Compound & Space group & Case & Functional & Remark & Result & experimental value \\
\hline
SiTe & Cmc2$_1$ & 2D sheet, N = 3 layers & HSE06+D3 & - & E$_{vac}$ − E$_{VBM}$ 4.86 eV & - \\
rock-salt ScN & Fm-3m & - & HSE06 hybrid DFT & - & theoretical largest gap near E$_F$ 0.904 eV; theoretical occupied-unoccupied gap 0.904 eV & band gap 0.9 eV \\
Sc$_6$IrCo$_5$ & Cmmm & - & r2SCAN meta-GGA & - & theoretical E$_g$ 0.00 eV & - \\
WN$_2$ & Fd$\bar{3}$m & vanadium at the tungsten position, 25% V doping & HSE06 hybrid DFT & - & theoretical occupied-unoccupied gap 0.000 eV & - \\
SrMg$_2$Ir$_2$ (100) & I4/mmm & d$_{slab}$ = 10.9 Å & N12 & - & surface formation energy 1.31 J/m² & - \\
Zr$_4$RuN$_2$ & Cmcm & sulfur at the nitrogen position (SN), 1/8 substitution & MS-B86bl & doubtful: it includes the strain energy of another functional's geometry & substitution energy 0.86 eV & - \\
IrAu$_2$Zn$_5$ & Fmmm & - & DFT (PBEsol) & - & lattice parameter along the a axis 5.624 Å; b lattice parameter 5.635 Å; c lattice constant 14.58 Å; ρ$_{calc}$ 13.12 g cm⁻³; mean nearest-neighbor separation 2.661 Å; average bond length from Ir to its 12 closest atoms 2.698 Å & - \\
Ga$_2$SiSe (110) & I$\bar{4}$2d & d$_{slab}$ = 10.0 Å & HISS & - & E$_{vac}$ − E$_{VBM}$ 5.62 eV & - \\
Re$_2$SSe$_3$ & P$\bar{1}$ & 2D sheet, number of layers: 1 & HISS & - & E$_{vac}$ − E$_{VBM}$ 6.08 eV & - \\
K$_2$CdPbO$_4$ & P2/m & - & r2SCAN meta-GGA & - & Voigt–Reuss–Hill shear modulus 42.24 GPa; E$_{Hill}$ 108.7 GPa; Poisson's ratio (Hill) 0.287; longitudinal wave velocity of the polycrystalline aggregate 4.783 km/s; S-wave velocity of the polycrystalline material 2.613 km/s; Debye temperature from elastic constants 348.0 K & - \\
YbCdGe & P31m & neutral cadmium on the germanium site (CdGe) (next to 6 Cd and 3 Yb), 27-atom host supercell & DFT (PBEsol) & - & mean radial displacement of the defect's first coordination shell (positive outward) 0.011 Å; maximum host-atom displacement Δr$_{max}$ 0.092 Å & - \\
ZrSbSe & C2/m & germanium at the antimony position (GeSb), 1/10 substitution & DFT (PBEsol) & - & DOS within ~0.4 eV of E$_F$ 0.234 states/eV per atom & - \\
Ba$_4$Sr$_2$N$_3$H$_3$ & C2/m & - & TM & doubtful & effective mass of electrons 0.39 m_0 & - \\
Na2ZnSiSe4 & I-4 & (100) surface, 16.6 Å film & HSE06 hybrid DFT & - & E$_{vac}$ − E$_{VBM}$ 6.37 eV & - \\
RbNaO (100) & P4/nmm & d$_{slab}$ = 4.0 Å & SCAN & - & theoretical E$_g$ 1.03 eV & - \\
Pt$_3$Ni$_7$ (110) & C2/m & d$_{slab}$ = 14.0 Å & PET-OMat-S (machine-learned potential) & - & surface formation energy 2.21 J/m² & - \\
NbNi$_2$Al$_5$ & C2/m & cobalt at the nickel position (CoNi), 1/8 substitution & r2SCAN meta-GGA & - & lattice parameter along the a axis 5.573 Å; b lattice parameter 5.571 Å; c lattice constant 7.622 Å; doped-site bond distance d$_{avg}$, averaged over the 12 nearest neighbours 2.556 Å; volumetric strain based on volume per atom -0.237 % & - \\
Mg$_2$Rh$_5$B$_2$Ge & P4/mbm & - & HSE06 hybrid DFT & - & DOS within ~0.4 eV of E$_F$ 0.147 states/eV per atom & - \\
FrRuF6 & R-3m & (11-20) surface, 8.1 Å film & HISS & - & theoretical E$_g$ 5.01 eV & - \\
Hf2Fe2Ir4Co3NiGa4 & Fmm2 & - & DFT (PBEsol) & - & net magnetization 0.45 μB/atom & - \\
Ba$_2$CuO$_3$ & Immm & - & SOGGA & - & DOS within ~0.4 eV of E$_F$ 0.127 states/eV per atom & - \\
FeGa3 & P42/mnm & Li substituting for Ga (3-fold site), 1 in 24 & DFT (PBEsol) & - & cell spin magnetic moment 1.991 Bohr magnetons; largest single-site spin moment (m$_{max}$) 1.018 Bohr magnetons & - \\
PdAu$_4$In & C2/m & - & DFT (PBEsol) & - & DOS within ~0.4 eV of E$_F$ 0.321 states/eV per atom & - \\
Hf$_4$SnSe$_8$Te$_2$ & P3m1 & arsenic at the tellurium position (AsTe) (site 1 of 2), 1/6 substitution & HSE06+D3(BJ) & - & substitution energy 1.21 eV & - \\
B$_4$PAsSb$_2$ (11$\bar{2}$0) & R3m & d$_{slab}$ = 7.0 Å & HISS & - & E$_{vac}$ − E$_{CBM}$ 4.35 eV & - \\
HfRhPtZn & I-4m2 & Ni substituting for Pt, 1 in 8 & PET-OMat-S (machine-learned potential) & - & substitution energy 1.23 eV & - \\
Cr3N2 & - & (0001) film, about 7 Å thick, with O for the outermost N & DFT (PBEsol) & - & mean nearest-neighbor separation 1.872 Å; z$_{max}$ − z$_{min}$ of the atomic positions 6.655 Å; distance from a substituted site to the nearest host atom in the film 1.839 Å & - \\
FeCuO & P4/nmm & (100) surface, 11.3 Å film & DFT (PBEsol) & not the ground state; doubtful: the cell, or its vacuum, may be too small for this result & surface formation energy 0.99 J/m² & - \\
Ge$_5$Si$_7$ & Pm & neutral vacancy on the silicon sublattice (VSi) (site 6 of 7), 24-atom host supercell & r2SCAN meta-GGA & - & mean radial displacement of the defect's first coordination shell (positive outward) -0.532 Å; maximum host-atom displacement Δr$_{max}$ 2.057 Å & - \\
Mo3S2Se4 & Cm & sheet, 1 layer & r2SCAN meta-GGA & - & m$_h$* (harmonic average over directions) 0.604 m_0 & - \\
Mn$_2$Fe$_3$PtNi$_2$ & Pm & neutral nickel on the manganese site (NiMn) (next to 6 Fe, 3 Mn, 1 Ni and 2 Pt), 32-atom host supercell & r2SCAN meta-GGA & - & DOS within ~0.4 eV of E$_F$ 0.625 states/eV per atom; spin polarisation near the Fermi level -48.76 %; cell spin magnetic moment 69.24 Bohr magnetons; largest single-site spin moment (m$_{max}$) 3.748 Bohr magnetons & - \\
BeP2 & P41212 & (001) surface, 17.0 Å film & HSEsol & doubtful: it includes the strain energy of another functional's geometry & surface formation energy 0.88 J/m² & - \\